First-principles data

Formula  Space group  Method  Result  experiment
Cs2RbHgF5  Immm  r2SCAN meta-GGA  me*[100] 0.61 m_e; electron mass parallel to the c-axis 0.67 m_e; electron effective mass along the b axis 0.85 m_e  -
Am1 H3 O3  P6₃/m  r2SCAN meta-GGA  electron mass parallel to the c-axis 34 m_e  -
CdCrO3  P-1  r2SCAN+U  electron effective mass at 7° from [11̄1̄] 2.0 m_e; electron effective mass at 14° from [101] 3.1 m_e; electron effective mass m* along a direction tilted 20° from the reciprocal axis b* 10 m_e  -
Br3 In1 Mn1  Pnma  r2SCAN+U+rVV10  electron effective mass along the b axis 0.30 m_e; me*[100] 0.49 m_e; electron mass parallel to the c-axis 21 m_e  -
K1 O12 P3 Th2  C2/c  r2SCAN meta-GGA  electron effective mass at 27° from the c axis 18 m_e; electron effective mass along the b axis 41 m_e; electron effective mass at 13° from [101] 42 m_e  -
F5 Si1 Tl1  Imm2  r2SCAN meta-GGA  me*[100] 0.70 m_e; electron effective mass along the b axis 0.74 m_e; electron mass parallel to the c-axis 0.85 m_e  -
Ba1 S6 Ta2  C2/m  r2SCAN+rVV10  electron effective mass along the b axis 0.54 m_e; CB effective mass me* at 16° from the a* direction 1.2 m_e; electron effective mass at 16° from the c axis 12 m_e  -
Ag2 F8 Sc1 Sr1  P1̄  r2SCAN meta-GGA  electron effective mass at 3° from the c axis 1.1 m_e; electron effective mass along a direction 3° from [100] 22 m_e  -
Ca2 Cu2 Ga1 La1 O7  Ima2  r2SCAN meta-GGA  electron mass parallel to the c-axis 0.71 m_e; electron effective mass along the b axis 0.72 m_e; me*[100] 11 m_e  -
Cl6 Hf1 Mn1  R3̄  r2SCAN+U+rVV10  effective mass of conduction electrons within the a–b plane 2.3 m_e; electron mass parallel to the c-axis 4.9 m_e  -
Bi1 O4 Ta1  Pnc2  r2SCAN meta-GGA  electron effective mass along the b axis 1.3 m_e; me*[100] 1.5 m_e; electron mass parallel to the c-axis 5.7 m_e  -
Cd2 F7 Na2 Rb1  I4/mmm  r2SCAN meta-GGA  effective mass of conduction electrons within the a–b plane 0.49 m_e; electron mass parallel to the c-axis 0.54 m_e  -
F1 Hg1 O4 Tc1  C2/m  r2SCAN+rVV10  electron effective mass perpendicular to the bc plane 0.84 m_e; electron mass parallel to the c-axis 3.6 m_e; electron effective mass along the b axis 4.1 m_e  -
Rb1 S3 Sn1 Tl1  Cmcm  r2SCAN+rVV10  me*[100] 0.23 m_e; electron mass parallel to the c-axis 2.3 m_e; electron effective mass along the b axis 2.6 m_e  -
La1 O4 Sr1 V1  I4mm  r2SCAN+U  effective mass of conduction electrons within the a–b plane 0.56 m_e  -
B1 F7 N2 O1 S2  P2₁/m  r2SCAN+rVV10  electron effective mass at 2° from [101̄] 1.0 m_e; electron effective mass along the b axis 1.4 m_e; electron effective mass at 21° from [101] 1.5 m_e  -
F6 Mg1 Mn2  R3̄  r2SCAN+U  effective mass of conduction electrons within the a–b plane 0.59 m_e; electron mass parallel to the c-axis 0.60 m_e  -
Li1 Na1 Pa1 S3  P2₁/m  r2SCAN meta-GGA  me*[100] 8.7 m_e; electron effective mass along the b axis 25 m_e  -
B2 Ca2 O5  P2₁/c  r2SCAN meta-GGA  electron effective mass at 25° from [101] 0.44 m_e; electron effective mass along [101̄] 0.56 m_e; electron effective mass along the b axis 0.65 m_e  -
Na4 Pm3 S8 Y1  R3̄m  r2SCAN meta-GGA  effective mass of conduction electrons within the a–b plane 0.58 m_e; electron mass parallel to the c-axis 0.80 m_e  -
Cd2 Ra1 Sb2  P3̄m1  r2SCAN+rVV10  effective mass of conduction electrons within the a–b plane 0.076 m_e; electron mass parallel to the c-axis 11 m_e  -
Pt1 Se1  P4₂/m  r2SCAN meta-GGA  effective mass of conduction electrons within the a–b plane 0.41 m_e; electron mass parallel to the c-axis 0.76 m_e  -
YZnB5O10  P21/c  r2SCAN meta-GGA  electron effective mass at 8° from the c axis 0.63 m_e; electron effective mass along the b axis 0.74 m_e; CB effective mass me* at 8° from the a* direction 0.86 m_e  -
ordered ZrTe₀.₅Se₁.₅  Cc  r2SCAN+rVV10  electron effective mass along the b axis 0.32 m_e; electron effective mass at 7° from the c axis 0.43 m_e; CB effective mass me* at 7° from the a* direction 0.91 m_e  -
Dy3 Rb3 S8 U1  R3̄m  r2SCAN+rVV10  effective mass of conduction electrons within the a–b plane 3.2 m_e  -
(NH₄)₂Mg₃(SO₄)₃(OH)₂·2H₂O  Cmc2₁  r2SCAN+rVV10  electron effective mass along the b axis 0.51 m_e; electron mass parallel to the c-axis 0.51 m_e; me*[100] 0.52 m_e  -
Mn2 O13 P4  C222₁  r2SCAN+U  electron effective mass along the b axis 3.6 m_e; electron mass parallel to the c-axis 5.0 m_e  -
C₄H₁₂Cl₄S₂Zr  Cc  r2SCAN+rVV10  electron effective mass along [101] 7.2 m_e; electron effective mass at 16° from [101̄] 43 m_e  -
P  P2/m  r2SCAN+rVV10  electron effective mass at 5° from [101̄] 0.056 m_e; electron effective mass at 8° from [101] 0.18 m_e; electron effective mass along the b axis 1.2 m_e  P (black phosphorus, Cmce): electron mass = 0.33 m_e (single crystal, cyclotron mass, field perpendicular to ac plane, 10.4 meV, cyclotron resonance)
CsBi2CuS4  Cmc21  r2SCAN+rVV10  me*[100] 0.17 m_e; electron effective mass along the b axis 0.36 m_e; electron mass parallel to the c-axis 4.3 m_e  -
Rb2PrSmSe4  P2/m  r2SCAN+rVV10  electron effective mass along the b axis 0.49 m_e; electron effective mass along a direction 4° from [100] 0.50 m_e; effective electron mass at 4° to the ab-plane normal 0.74 m_e  -
AgBi2Cl8  P-1  r2SCAN+rVV10  electron effective mass along [11̄0] 3.0 m_e  -